First-principles data

## N dangling bond (backed by two Si) with O in place of the N near the interface of Si₃N₄ on the polar faces of GaN, 2.7 Å into amorphous Si₃N₄ from interface 1 (Ga face, (0001), of GaN)
HSE results
remark: one site in one model; not checked against measurements
reaction energy for passivation exchanging atoms with gas-phase O₂ and N₂, Fermi level at mid-gap of GaN, exothermic negative: -4.65 eV